Task: estimate the r²SCAN result for an O atom (bonded to 2 In and 1 Zn; 2.95 Å from the defect) at an O vacancy holding one H (charge -1; as H on metal; the missing O was bonded to 3 In; nearest metals In at 1.9 Å, In at 2.0 Å, In at 2.4 Å, In at 3.0 Å and Ga at 3.5 Å) in non-crystalline In–Ga–Zn oxide with [In]:[Ga]:[Zn] = 3:2:1 (remark: not checked against measurements; a learned potential made the glass; metals trap two of the electrons, and in HSE06 such forms are almost never as stable as charge +1; without the cell's charged background, about 0.2 eV higher per unit of positive charge; with the core hole its sign may differ).
Answer: initial-state O 1s binding-energy shift (relative to its element's mean in the defect-free film) -0.08 eV and initial-state O 1s binding-energy shift (relative to the same atom without the defect) 0.14 eV

Task: estimate the r²SCAN result for an O atom (of a hydroxyl; neighbours Ga at 1.91 Å (which has 6 O), Ga at 2.13 Å (4 O), Ga at 2.18 Å (5 O); H at 0.978 Å; 0.98 Å from the defect) at interstitial H (charge -1; as a hydroxyl; nearest metals Ga at 2.2 Å, Ga at 2.3 Å, Ga at 2.3 Å, Ga at 2.6 Å and Ga at 2.7 Å) in amorphous In-Ga oxide (In:Ga = 1:5) (remark: not checked against measurements; a learned potential made the glass; metals trap two of the electrons, and in HSE06 such forms are almost never as stable as charge +1; includes a lasting rearrangement of the glass; without the cell's charged background, about 0.2 eV higher per unit of positive charge; with the core hole its sign may differ).
Answer: initial-state O 1s binding-energy shift (relative to its element's mean in the defect-free film) -0.08 eV and initial-state O 1s binding-energy shift (relative to the same atom without the defect) 0.34 eV

Task: estimate the r²SCAN result for an O atom (bonded to 2 Ga and 1 Zn; to 2 Ga and 2 Zn without the defect; 2.07 Å from the defect) at an O vacancy (charge +2; the missing O was bonded to 2 Ga and 1 Zn; nearest metals Zn at 2.1 Å, Ga at 2.3 Å, Ga at 2.9 Å, Ga at 3.0 Å and Zn at 3.7 Å) in amorphous In-Ga-Zn oxide (In:Ga:Zn = 1:2:1) (remark: not checked against measurements; a learned potential made the glass; without the cell's charged background, about 0.2 eV higher per unit of positive charge; with the core hole its sign may differ).
Answer: initial-state O 1s binding-energy shift (relative to its element's mean in the defect-free film) 0.20 eV and initial-state O 1s binding-energy shift (relative to the same atom without the defect) 0.20 eV

Task: estimate the r²SCAN result for an O atom (bonded to 3 In; 3.14 Å from the defect) at an O vacancy holding two H (charge +2; as one H on metal and a hydroxyl; the missing O was bonded to 4 In; nearest metals In at 2.1 Å, In at 2.3 Å, In at 2.5 Å, In at 2.6 Å and Ga at 3.3 Å) in amorphous In-Ga-Zn oxide (In:Ga:Zn = 4:1:1) (remark: not checked against measurements; a learned potential made the glass; without the cell's charged background, about 0.2 eV higher per unit of positive charge; with the core hole its sign may differ).
Answer: initial-state O 1s binding-energy shift (relative to its element's mean in the defect-free film) 0.27 eV and initial-state O 1s binding-energy shift (relative to the same atom without the defect) 0.14 eV

Task: estimate the r²SCAN result for an O atom (neighbours Zn at 1.96 Å (which has 5 O), Zn at 1.99 Å (3 O), Zn at 2.00 Å (3 O), Zn at 2.00 Å (4 O); 2.54 Å from the defect) at an O vacancy holding one H (charge -1; as H on metal; the missing O was bonded to 2 Ga and 1 Zn; nearest metals Ga at 1.5 Å, Ga at 1.7 Å, Zn at 2.1 Å, Zn at 3.2 Å and Zn at 3.4 Å) in non-crystalline In–Ga–Zn oxide with [In]:[Ga]:[Zn] = 1:1:2 (remark: not checked against measurements; a learned potential made the glass; metals trap two of the electrons, and in HSE06 such forms are almost never as stable as charge +1; without the cell's charged background, about 0.2 eV higher per unit of positive charge; with the core hole its sign may differ).
Answer: initial-state O 1s binding-energy shift (relative to its element's mean in the defect-free film) -0.57 eV and initial-state O 1s binding-energy shift (relative to the same atom without the defect) -0.59 eV

Task: estimate the r²SCAN result for an O atom (bonded to 1 In and 3 Zn; 3.96 Å from the defect) at interstitial H (charge +1; as a hydroxyl; nearest metals Ga at 2.4 Å, In at 2.5 Å, In at 2.5 Å, Zn at 2.7 Å and Ga at 2.9 Å) in non-crystalline In–Ga–Zn oxide with [In]:[Ga]:[Zn] = 1:3:2 (remark: not checked against measurements; a learned potential made the glass; without the cell's charged background, about 0.2 eV higher per unit of positive charge; with the core hole its sign may differ).
Answer: initial-state O 1s binding-energy shift (relative to its element's mean in the defect-free film) 0.14 eV and initial-state O 1s binding-energy shift (relative to the same atom without the defect) 0.50 eV

Q: What does r²SCAN give for an O atom (of a hydroxyl; neighbours Ga at 2.15 Å (which has 5 O), In at 2.16 Å (5 O), In at 2.35 Å (6 O); H at 0.979 Å; 0.98 Å from the defect) at interstitial H (charge +1; as a hydroxyl; nearest metals Ga at 2.5 Å, In at 2.6 Å, In at 2.9 Å, Ga at 3.1 Å and Ga at 3.2 Å) in amorphous In-Ga mixed oxide with a molar In-to-Ga ratio of 1:1 (remark: not checked against measurements; a learned potential made the glass; without the cell's charged background, about 0.2 eV higher per unit of positive charge; with the core hole its sign may differ)?
A: The initial-state O 1s binding-energy shift (relative to its element's mean in the defect-free film) is 0.77 eV and the initial-state O 1s binding-energy shift (relative to the same atom without the defect) is 1.57 eV.

Task: estimate the r²SCAN result for an O atom (bonded to 1 In and 3 Zn; 3.80 Å from the defect) at an O vacancy (charge 0; the missing O was bonded to 2 In and 2 Zn; nearest metals In at 1.5 Å, Zn at 1.8 Å, Zn at 2.2 Å, Ga at 3.0 Å and In at 3.1 Å) in non-crystalline In–Ga–Zn oxide with [In]:[Ga]:[Zn] = 1:1:4 (remark: not checked against measurements; a learned potential made the glass; with the core hole its sign may differ).
Answer: initial-state O 1s binding-energy shift (relative to its element's mean in the defect-free film) -0.04 eV and initial-state O 1s binding-energy shift (relative to the same atom without the defect) 0.27 eV

Task: estimate the r²SCAN result for an O atom (bonded to 3 Ga; 2.89 Å from the defect) (the higher in shift of 2 such) at interstitial H (charge -1; as a hydroxyl; nearest metals Ga at 2.5 Å, Ga at 2.6 Å, Ga at 2.9 Å, Ga at 3.2 Å and Ga at 3.2 Å) in am-Ga2O3 (remark: not checked against measurements; a learned potential made the glass; it may ionize in a larger cell; metals trap two of the electrons; without the cell's charged background, about 0.2 eV higher per unit of positive charge; with the core hole its sign may differ).
Answer: initial-state O 1s binding-energy shift (relative to its element's mean in the defect-free film) -0.25 eV and initial-state O 1s binding-energy shift (relative to the same atom without the defect) -0.07 eV

Q: What does r²SCAN give for an O atom (bonded to 3 In; 3.15 Å from the defect) at an O vacancy (charge +2; the missing O was bonded to 3 Ga; nearest metals Ga at 2.0 Å, Ga at 2.1 Å, Ga at 2.2 Å, In at 3.2 Å and Ga at 3.7 Å) in amorphous In-Ga mixed oxide with a molar In-to-Ga ratio of 1:2 (remark: not checked against measurements; a learned potential made the glass; includes a lasting rearrangement of the glass; without the cell's charged background, about 0.2 eV higher per unit of positive charge; with the core hole its sign may differ)?
A: The initial-state O 1s binding-energy shift (relative to its element's mean in the defect-free film) is -0.07 eV and the initial-state O 1s binding-energy shift (relative to the same atom without the defect) is 0.22 eV.

Task: estimate the r²SCAN result for an O atom (neighbours In at 2.03 Å (which has 5 O), In at 2.06 Å (5 O), In at 2.10 Å (5 O); 2.82 Å from the defect) at an O vacancy holding one H (charge +1; as H on metal; the missing O was bonded to 3 In; nearest metals In at 2.1 Å, In at 2.3 Å, In at 2.5 Å, Zn at 3.4 Å and In at 3.5 Å) in non-crystalline In–Ga–Zn oxide with [In]:[Ga]:[Zn] = 5:1:6 (remark: not checked against measurements; a learned potential made the glass; without the cell's charged background, about 0.2 eV higher per unit of positive charge; with the core hole its sign may differ).
Answer: initial-state O 1s binding-energy shift (relative to its element's mean in the defect-free film) -0.14 eV and initial-state O 1s binding-energy shift (relative to the same atom without the defect) 0.54 eV

Q: What does r²SCAN give for an O atom (bonded to 4 In; 2.85 Å from the defect) at an O vacancy with one H 3.4 Å away (charge -1; as H on metal; the missing O was bonded to 3 In and 1 Zn; the metals nearest to the vacant site are In at 1.7 Å, In at 2.0 Å, In at 2.4 Å, In at 2.5 Å and Zn at 3.7 Å) in amorphous In-Zn mixed oxide with a molar In-to-Zn ratio of 5:1 (remark: not checked against measurements; a learned potential made the glass; the structure isn't a minimum in HSE06; it may ionize in a larger cell; metals trap two of the electrons, and in HSE06 such forms are almost never as stable as charge +1; without the cell's charged background, about 0.2 eV higher per unit of positive charge; with the core hole its sign may differ)?
A: The initial-state O 1s binding-energy shift (relative to its element's mean in the defect-free film) is 0.19 eV and the initial-state O 1s binding-energy shift (relative to the same atom without the defect) is 0.22 eV.